## Cs2SnF6 (space group P-3m1)
r²SCAN results
remark: without LO-TO splitting
highest Γ-point phonon frequency: 556 1/cm